[DFT-LDA] Ge₃BiGaTe₆ (space group R3m): V/N = 27.3 Å³ per atom
[DFT-LDA] In₂GeS (space group R3̄m), on the lattice of In2SiS: density of states N(E) averaged over approximately EF ± 0.2 eV = 0.414 states/eV per atom, mean magnitude of the group velocity on the Fermi surface = 7.982 10⁵ m/s
[HSE] MgAg₂Al₂ (space group C2/m), +2.4% biaxial strain in the (001) plane: density of states N(E) averaged over approximately EF ± 0.2 eV = 0.198 states/eV per atom, average in-plane normal stress (+ tensile, − compressive) = 3.017 GPa
[r²SCAN] Cu₂GeS₃ (space group Imm2), -2.25% uniaxial strain along [010], other dimensions held: average nearest-neighbor distance = 2.231 angstrom, d_min(Cu–first shell) = 2.255 angstrom, maximum distance from Cu to its first-shell neighbors = 2.281 angstrom